formula, functional, "r_Ti–Cl (broken bond, product geometry) [Å]", Mayer bond order (MBO) of the cleaved Ti–Cl bond in the product, length of the newly formed Ti–Si bond in the product [Å], Ti–Si Mayer bond order in the product (new bond), length of the newly formed Si–Cl bond in the product [Å], Si–Cl Mayer bond order in the product (new bond)
"TiCl₄ + SiHCl → Ti(SiHCl₂)Cl₃ (insertion, gas phase)", ωB97X-D3(BJ), 3.68, 0.05, 2.50, 0.93, 2.04, 1.18